Compound	System	Method	Remark	Result
amorphous SiO2 with 4.1 OH per nm²	etch step (*O)SiF3 + H2S(g) → *OH + SiF3(SH)(g) (H2S breaking the last Si-O back bond; once the site has reacted with 2 HF), at the Si that starts bonded to F at 1.56, F at 1.57, F at 1.57 and O at 1.60 Å, whose 1.60 Å bond breaks, 1.45 nm² cell	HSE06-D3(BJ)//r2SCAN+rVV10	not checked against measurements; a better way to the gas may need less; one patch of a glass that a learned potential made; one site of one small amorphous model; the surface is metastable, as it has a lower form	desorption energy of the gas-phase product 0.52 eV
amorphous Si3N4 with 4.3 NH2 and 4.3 NH per nm²	reaction Mo(C6H6)2 → Mo(C6H6)* + C6H6, 1.16 nm² cell	r2SCAN+rVV10	not checked against measurements; its edge-sharing tetrahedra may be unusually reactive; one patch of a glass that a learned potential made; the slab has a lower form	by-product desorption energy 0.53 eV
Si(110), with one H on each top Si atom	etch step (*Si)(*SiH)2SiH + HCl(g) → (*Si)(*SiH)2SiCl + H2(g) (HCl replacing H), 1.25 nm² cell	r2SCAN+rVV10	not checked against measurements; includes a rearrangement after desorption	desorption energy of the gas-phase product -0.76 eV
Ru(0001) with 8.9 F per nm² on its terrace	etch step *RuF3 + *F → RuF4(g) (the Ru is an adatom, and takes F from the terrace), 1.01 nm² cell	RPBE//r2SCAN+rVV10	not checked against measurements; the open-shell product is less sure; the path was followed in a higher electronic state	E_des of the gaseous product 1.25 eV